DFT results

Q: What does PBEsol with the coupling to phonons give for PdAuPb2 [P-3m1]?
A: The Sommerfeld coefficient γ is 7.44 mJ/(mol K²).

Task: estimate the r2SCAN result for CsLiO [P2$_1$/c, monoclinic].
Answer: change of the mean refractive index with pressure 53.49 10⁻³ per GPa, largest stress-optic coefficient 44.12 per TPa and largest Brillouin figure n⁷p²/ρv 198.5 10⁻⁹ m² s/kg